{"formula": "α-cristobalite SiO2(101) surface with 4.9 single silanol groups per nm²", "case": "Si atom (in C6H16NSi; bonded to N and 2 C, and to O of the surface) of the adsorbed product of the step O-H* + SiMe3(NEt2) → O-SiMe2(NEt2)* + CH4, coverage 0.61 per nm²", "xc": "r2SCAN on r2SCAN+rVV10 geometries", "remark": "the product may have lower forms", "Bader charge of Si (ground state) [e]": 2.97, "Bader charge of Si (with the core hole, counting its charge) [e]": 2.48, "adsorbate's gain of Bader electrons with the core hole (which overstates the charge transfer)": 0.21}
{"formula": "bare CoSi2(111), ending in a Si-Co-Si trilayer", "case": "surface Si atom (bonded to H, 3 Co and 3 Si; level with the adsorbate-free surface's top heavy atom) beside reacted SiHMe3 (split into C3H9Si (on Co) and H (on Co and Si)), coverage 0.91 per nm²", "xc": "r2SCAN on r2SCAN+rVV10 geometries", "remark": "other products may be lower", "Bader charge of Si (ground state) [e]": 0.89, "Bader charge of Si (with the core hole, counting its charge) [e]": -0.18}
{"formula": "Si(100)-(2×1), with one Cl on each dimer atom", "case": "surface Si atom (bonded to Cl and 2 Si, and to O of the adsorbate; 1.9 Å below the adsorbate-free surface's top heavy atom) beside reacted benzaldehyde (inserted into a surface Si-Si bond), coverage 0.85 per nm²", "xc": "r2SCAN on r2SCAN+rVV10 geometries", "remark": "other products may be lower", "Bader charge of Si (ground state) [e]": 1.50, "Bader charge of Si (with the core hole, counting its charge) [e]": 0.65}
{"formula": "bare Ru(0001)", "case": "Si atom (in C6H18N3Si; bonded to 3 N, and to Ru of the surface) of reacted SiH(NMe2)3 (split into C6H18N3Si (on Ru) and H (on Ru)), coverage 0.99 per nm²", "xc": "r2SCAN on r2SCAN+rVV10 geometries", "remark": "other products may be lower", "Bader charge of Si (ground state) [e]": 2.31, "Bader charge of Si (with the core hole, counting its charge) [e]": 1.82, "adsorbate's gain of Bader electrons with the core hole (which overstates the charge transfer)": 1.08}
{"formula": "β-trisilicon tetranitride", "case": "H_i-H_i associate, charge 0, atom: Si with 4 N at 1.73 to 1.74 Å, 3.7 Å from the defect", "xc": "r²SCAN", "Bader charge of Si (ground state) [e]": 3.08, "change in the Bader charge of Si (from the perfect crystal) [e]": 0.00}
{"formula": "4H-carborundum", "sg": "P63mc, No. 186", "case": "Nb_Si center, 4H polytype, charge +1, on the Si site with 4 C at 1.88 to 1.89 Å, atom: Si with 4 C at 1.87 to 1.90 Å, 3.1 Å from the defect", "xc": "r²SCAN", "Bader charge of Si (ground state) [e]": 2.73, "change in the Bader charge of Si (from the perfect crystal) [e]": 0.00}
{"formula": "clean C54-TiSi2(001) slab", "case": "surface Si atom (bonded to 2 Si and 4 Ti; 0.1 Å below the surface's top heavy atom; one of 16 alike)", "xc": "r2SCAN on r2SCAN+rVV10 geometries", "remark": "the thin slab distorts; the surface is metastable, as it has a lower form", "Bader charge of Si (ground state) [e]": -0.65, "Bader charge of Si (with the core hole, counting its charge) [e]": -1.19, "range of the initial-state Si 2p3/2 shifts over the like atoms (highest less lowest) [eV]": 0.13}
{"formula": "RuAl(110) (clean surface)", "case": "Si atom (bonded to N and 3 C) of intact adsorbed SiMe3(NMe2), coverage 1.00 per nm²", "xc": "r2SCAN on r2SCAN+rVV10 geometries", "Bader charge of Si (ground state) [e]": 2.84}